Task: estimate the DFT-r2SCAN result for cubic zinc-blende AlN with 25% of the cations substituted by Be and 25% by Si (stress-free, one quasi-random Al24Be12Si12N48 cell) (remark: not checked against measurements).
Answer: energy difference from the wurtzite phase, E − E_wurtzite 13.6 meV per formula unit

Task: estimate the r2SCAN+rVV10 result for layered hexagonal (held flat) GaN with Be on 8.33% of the cation sites and Si on 8.33% of the cation sites (stress-free, one quasi-random Ga40Be4Si4N48 cell) (remark: not checked against measurements).
Answer: energy difference from the wurtzite phase, E − E_wurtzite 458.7 meV per formula unit

Q: What does HSE06 on r2SCAN+rVV10 geometries give for cubic zinc-blende AlN with 25% of the cations substituted by Zn and 8.33% by Mo (stress-free, one quasi-random Al32Zn12Mo4N48 cell) (remark: not checked against measurements; an electronic state is unsure; a structure has almost no gap, so the k-mesh may be too coarse)?
A: The energy difference from the wurtzite phase, E − E_wurtzite is -22.5 meV per formula unit.

Q: What does HSE06 on r2SCAN+rVV10 geometries give for AlN:Fe (8.33 cat%), layered hexagonal structure with the layers fixed flat (stress-free, one quasi-random Al44Fe4N48 cell) (remark: not checked against measurements)?
A: The energy difference from the wurtzite phase, E − E_wurtzite is 207.1 meV per formula unit.

Q: What does HSE06 on r2SCAN+rVV10 geometries give for ZnO:Ce with compensating cation vacancies, layered hexagonal with the layers fixed flat, cation-site fractions 4.17% Ce and 4.17% vacant (stress-free, one quasi-random Zn44Ce2O48 cell) (remark: not checked against measurements)?
A: The energy difference from the wurtzite phase, E − E_wurtzite is 134.0 meV per formula unit.

Task: estimate the DFT-r2SCAN result for the planar-constrained layered hexagonal phase of Al0.75Sc0.25N with 2.08% of the cations replaced by Ca and 2.08% of the anions by O (stress-free, one quasi-random Al35Sc12CaN47O cell) (remark: not checked against measurements).
Answer: energy difference from the wurtzite phase, E − E_wurtzite 131.3 meV per formula unit

Q: What does DFT-PBEsol give for Zn-Sn co-doped h-BN-like AlN (25% Zn, 25% Sn of cation sites), constrained to be planar (stress-free, one quasi-random Al24Zn12Sn12N48 cell) (remark: not checked against measurements)?
A: The energy difference from the wurtzite phase, E − E_wurtzite is 271.6 meV per formula unit.

Q: What does HSE06 on r2SCAN+rVV10 geometries give for zinc blende ZnO with Y on 4.17% of the cation sites and compensating vacancies on 2.08% of the cation sites (stress-free, one quasi-random Zn45Y2O48 cell) (remark: not checked against measurements)?
A: The energy difference from the wurtzite phase, E − E_wurtzite is 28.9 meV per formula unit.

Task: estimate the r2SCAN+rVV10 result for zinc blende AlN with Si on 2.08% of the cation sites and C on 2.08% of the anion sites (stress-free, one quasi-random Al47SiCN47 cell) (remark: not checked against measurements).
Answer: energy difference from the wurtzite phase, E − E_wurtzite 47.4 meV per formula unit

Q: What does DFT (LDA) give for zincblende ZnO with 2.08% Hf and 2.08% charge-compensating vacancies on the cation sublattice (stress-free, one quasi-random Zn46HfO48 cell) (remark: not checked against measurements)?
A: The energy difference from the wurtzite phase, E − E_wurtzite is 21.1 meV per formula unit.

Q: What does HSE06 on r2SCAN+rVV10 geometries give for Zn-W co-doped h-BN-like GaN (12.5% Zn, 4.17% W of cation sites), constrained to be planar (stress-free, one quasi-random Ga40Zn6W2N48 cell) (remark: not checked against measurements)?
A: The energy difference from the wurtzite phase, E − E_wurtzite is 370.2 meV per formula unit.

Q: What does HSE06 on r2SCAN+rVV10 geometries give for cubic zinc-blende AlN with 25% of the cations substituted by Mg and 25% by Zr (stress-free, one quasi-random Al24Mg12Zr12N48 cell) (remark: not checked against measurements)?
A: The energy difference from the wurtzite phase, E − E_wurtzite is 181.0 meV per formula unit.

Q: What does DFT (LDA) give for cubic zinc-blende AlN with 8.33% of the cations substituted by Mg and 8.33% by Sn (stress-free, one quasi-random Al40Mg4Sn4N48 cell) (remark: not checked against measurements)?
A: The energy difference from the wurtzite phase, E − E_wurtzite is 28.2 meV per formula unit.

Task: estimate the DFT-PBEsol result for zinc blende AlN with B on 16.7% of the cation sites and Lu on 16.7% of the cation sites (stress-free, one quasi-random Al32B8Lu8N48 cell) (remark: not checked against measurements).
Answer: energy difference from the wurtzite phase, E − E_wurtzite 56.2 meV per formula unit

Task: estimate the DFT (LDA) result for cubic rocksalt (B1) Zn0.67Mg0.33O doped with scandium on 4.17% of the cation sites, charge-balanced by vacancies on 2.08% of the cation sites (stress-free, one quasi-random Zn29Mg16Sc2O48 cell) (remark: the same calculation in r2SCAN+rVV10 missed its lab check).
Answer: energy difference from the wurtzite phase, E − E_wurtzite 0.0 meV per formula unit

Task: estimate the HSE06 on r2SCAN+rVV10 geometries result for zinc blende AlN with Ca on 4.17% of the cation sites and Ge on 4.17% of the cation sites (stress-free, one quasi-random Al44Ca2Ge2N48 cell) (remark: not checked against measurements).
Answer: energy difference from the wurtzite phase, E − E_wurtzite 66.4 meV per formula unit

Q: What does HSE06 on r2SCAN+rVV10 geometries give for layered hexagonal (held flat) GaN with Li on 16.7% of the cation sites and Nb on 16.7% of the cation sites (stress-free, one quasi-random Ga32Li8Nb8N48 cell) (remark: not checked against measurements; a structure has almost no gap, so the k-mesh may be too coarse)?
A: The energy difference from the wurtzite phase, E − E_wurtzite is 171.3 meV per formula unit.

Q: What does r2SCAN+rVV10 give for zinc blende GaN with Li on 4.17% of the cation sites and Ta on 4.17% of the cation sites (stress-free, one quasi-random Ga44Li2Ta2N48 cell) (remark: not checked against measurements)?
A: The energy difference from the wurtzite phase, E − E_wurtzite is 45.7 meV per formula unit.

Task: estimate the DFT-PBEsol result for Ca-Sn co-doped h-BN-like GaN (16.7% Ca, 16.7% Sn of cation sites), constrained to be planar (stress-free, one quasi-random Ga32Ca8Sn8N48 cell) (remark: not checked against measurements).
Answer: energy difference from the wurtzite phase, E − E_wurtzite 295.5 meV per formula unit

Task: estimate the DFT-r2SCAN result for cubic rocksalt (B1) ZnO doped with gallium on 4.17% of the cation sites, charge-balanced by vacancies on 2.08% of the cation sites (stress-free, one quasi-random Zn45Ga2O48 cell) (remark: the same calculation in r2SCAN+rVV10 missed its lab check).
Answer: energy difference from the wurtzite phase, E − E_wurtzite 178.6 meV per formula unit

Q: What does r2SCAN+rVV10 give for layered hexagonal (held flat) AlN with Sr on 4.17% of the cation sites and Zr on 4.17% of the cation sites (stress-free, one quasi-random Al44Sr2Zr2N48 cell) (remark: not checked against measurements)?
A: The energy difference from the wurtzite phase, E − E_wurtzite is 237.6 meV per formula unit.

Task: estimate the r2SCAN+rVV10 result for cubic zinc-blende GaN with 25% of the cations substituted by Ca and 12.5% by Nb (stress-free, one quasi-random Ga30Ca12Nb6N48 cell) (remark: not checked against measurements).
Answer: energy difference from the wurtzite phase, E − E_wurtzite 36.6 meV per formula unit

Q: What does DFT (LDA) give for (Mg, Sn)-codoped GaN in the rocksalt structure (12.5% and 12.5% of cation sites, respectively) (stress-free, one quasi-random Ga36Mg6Sn6N48 cell) (remark: the same calculation in r2SCAN+rVV10 missed its lab check)?
A: The energy difference from the wurtzite phase, E − E_wurtzite is 609.7 meV per formula unit.

Task: estimate the DFT (LDA) result for layered hexagonal ZnO (layers constrained to be planar) doped with 8.33% Li on the cation sublattice and charge-compensated by 4.17% vacancies on the O sublattice (stress-free, one quasi-random Zn44Li4O46 cell) (remark: not checked against measurements).
Answer: energy difference from the wurtzite phase, E − E_wurtzite 90.9 meV per formula unit

Q: What does r2SCAN+rVV10 give for cubic rocksalt (B1) ZnO doped with yttrium on 12.5% of the cation sites, charge-balanced by vacancies on 6.25% of the cation sites (stress-free, one quasi-random Zn39Y6O48 cell) (remark: this method missed its lab check)?
A: The energy difference from the wurtzite phase, E − E_wurtzite is 44.8 meV per formula unit.

Task: estimate the r2SCAN+rVV10 result for layered hexagonal (held flat) Zn0.67Mg0.33O with Ca on 8.33% of the cation sites (stress-free, one quasi-random Zn28Mg16Ca4O48 cell) (remark: not checked against measurements).
Answer: energy difference from the wurtzite phase, E − E_wurtzite 30.3 meV per formula unit

Task: estimate the DFT-r2SCAN result for cubic zinc-blende AlN with 12.5% of the cations substituted by Li and 25% by Si (stress-free, one quasi-random Al30Si12Li6N48 cell) (remark: not checked against measurements).
Answer: energy difference from the wurtzite phase, E − E_wurtzite 80.7 meV per formula unit

Task: estimate the DFT-PBEsol result for rock salt Zn0.67Mg0.33O with La on 8.33% of the cation sites and compensating vacancies on 4.17% of the cation sites (stress-free, one quasi-random Zn26Mg16La4O48 cell) (remark: the same calculation in r2SCAN+rVV10 missed its lab check; a harder search found a lower structure).
Answer: energy difference from the wurtzite phase, E − E_wurtzite 62.1 meV per formula unit

Task: estimate the DFT-r2SCAN result for layered hexagonal (held flat) ZnO with Hf on 4.17% of the cation sites and compensating vacancies on 4.17% of the cation sites (stress-free, one quasi-random Zn44Hf2O48 cell) (remark: not checked against measurements).
Answer: energy difference from the wurtzite phase, E − E_wurtzite 80.3 meV per formula unit

Q: What does DFT-r2SCAN give for cubic zinc-blende AlN with 12.5% of the cations substituted by Be and 12.5% by Sn (stress-free, one quasi-random Al36Be6Sn6N48 cell) (remark: not checked against measurements)?
A: The energy difference from the wurtzite phase, E − E_wurtzite is 4.8 meV per formula unit.

Task: estimate the DFT-PBEsol result for zinc blende GaN with Be on 16.7% of the cation sites and Zr on 16.7% of the cation sites (stress-free, one quasi-random Ga32Be8Zr8N48 cell) (remark: not checked against measurements; sensitive to the k-mesh or electronic state).
Answer: energy difference from the wurtzite phase, E − E_wurtzite 23.2 meV per formula unit

Task: estimate the HSE06 on r2SCAN+rVV10 geometries result for cubic zinc-blende AlN with 2.08% of the cations substituted by Li and 4.17% by Si (stress-free, one quasi-random Al45Si2LiN48 cell) (remark: not checked against measurements).
Answer: energy difference from the wurtzite phase, E − E_wurtzite 60.3 meV per formula unit